Q: What does DFT-r2SCAN give for Cu2OSe in Cmcm, no. 63?
A: The absorption cross section per unit volume of a small sphere in water from 400 to 700 nm is 32 μm²/μm³ and the absorption cross section per unit volume of a small sphere in water from 700 to 1350 nm is 7.7 μm²/μm³.

Task: estimate the DFT-r2SCAN result for CeCr2Si2C in P4/mmm, no. 123.
Answer: absorption cross section per unit volume of a small sphere in water from 400 to 700 nm 13 μm²/μm³ and absorption cross section per unit volume of a small sphere in water from 700 to 1350 nm 5.3 μm²/μm³

Task: estimate the DFT-r2SCAN result for Sc4Os7Ge6 in Im-3m.
Answer: absorption cross section per unit volume of a small sphere in water from 400 to 700 nm 10 μm²/μm³ and absorption cross section per unit volume of a small sphere in water from 700 to 1350 nm 5.1 μm²/μm³

Q: What does DFT-r2SCAN give for Nb4GaAl in P4/mcc, no. 124?
A: The absorption cross section per unit volume of a small sphere in water from 400 to 700 nm is 13 μm²/μm³ and the absorption cross section per unit volume of a small sphere in water from 700 to 1350 nm is 3.9 μm²/μm³.